{"compound": "Hf substituting for N in free-standing single-layer h-BN", "method": "r2SCAN+rVV10+SOC", "remark": "the same atoms are lower as another defect; the conduction band edge is a weakly bound state; such values missed their lab check", "(+1/0) charge transition level below the CBM [eV]": 4.32, "(0/-1) charge transition level below the CBM [eV]": 1.75}
{"compound": "interstitial O in amorphous In-Ga-Zn oxide (In:Ga:Zn = 2:1:2)", "system": "at a site where it rests at charge 0 as a peroxide ion, with O bonded to Zn at 2.00 Å, In at 2.14 Å, and O bonded to Zn at 1.93 Å, In at 2.27 Å", "method": "DFT (r2SCAN)", "remark": "a learned potential made the glass; not checked against measurements, and a related check on crystals missed; the RPA puts such levels lower in energy; one site in one model; includes a lasting rearrangement of the glass", "(0/-2) charge transition level below the CBM [eV]": 0.25}
{"compound": "one N atom replacing one O atom in amorphous Ga-Zn oxide (Ga:Zn atomic ratio 2:1)", "system": "in place of an O atom that had two Ga neighbors at 1.83 and 1.84 Å and one Zn neighbor at 2.02 Å", "method": "DFT (r2SCAN)", "remark": "a learned potential made the glass; not checked against measurements, and a related check on crystals missed; the RPA puts such levels lower in energy; one site in one model", "(+1/-1) charge transition level below the CBM [eV]": 1.11}
{"compound": "O_i in a-Ga-Zn-O (Ga:Zn = 1:2)", "system": "site whose charge-0 minimum is a peroxide ion, with neighbours Zn (1.96 Å), Ga (1.98 Å) for one O and Ga (1.89 Å), Zn (2.08 Å) for its partner O", "method": "HSE06 (relaxed in HSE06)", "remark": "a learned potential made the glass; not checked against measurements, and a related check on crystals missed; one site in one model", "(0/-1) charge transition level below the CBM [eV]": 1.70, "(-1/-2) charge transition level below the CBM [eV]": 1.63, "(0/-2) charge transition level above the VBM [eV]": 1.13, "(0/-1) charge transition level above the VBM [eV]": 1.10, "(-1/-2) charge transition level above the VBM [eV]": 1.17}